| Crystal | Symmetry | Functional | Remark | Result |
|---|---|---|---|---|
| RhCu2Ga | P4/mmm, no. 123 | SevenNet-0 (machine-learned potential) | - | heat of formation -0.30 eV atom⁻¹ |
| Pt2Ni2AgIrAl6 | I4mm, no. 107 | HSE | - | calculated energy band gap 0.00 eV |
| Nb2Si | P6_3/mmc, no. 194 | rSCAN | - | calculated energy band gap 0.00 eV |
| CsNa2BiBr6 | R3 | r²SCAN | - | D_calc 4.058 g cm⁻³; nearest-neighbor distance averaged over all atoms 2.963 Å; lattice parameter a 7.666 Å; c lattice constant 20.92 Å; avg. NN distance at the Cs site (6 neighbors) 3.677 Å |
| AuCuZnAl | P4mm, no. 99 | r²SCAN | - | volume 14.3 Å³ per atom |
| Mg3ZnY2Si4 | Fmmm, no. 69 | PET-MAD-S 1.6 (machine-learned potential) | doubtful: the cell and its end members may not have kept one structure | E_mix (ref. Mg2YSi2 and Zn2YSi2, both P4/mmm) 0.573 meV atom⁻¹ |
| Na2ScInI4Br2 | P-1, no. 2 | SevenNet-l3i5 (machine-learned potential) | without LO-TO splitting | ω_max(Γ) 190 cm^-1 |
| Cd3AsBr3 | Pm, no. 6 | AM05 | - | harmonic mean of the directional hole effective masses 0.231 m_e |